Simulation summary

When GaAl$_2$As$_2$Sb (space group Imm2) (ε$_{biax}$ = +1.2% in the (010) plane) is calculated with r2SCAN+D4, the volume per atom is 25.0 Å^3/atom.
We ran DFT-PBEsol on BiSAt (space group P2$_1$/m) (remark: doubtful: it includes the strain energy of another functional's geometry) and found that its E$_{form}$ is -0.45 eV per atom.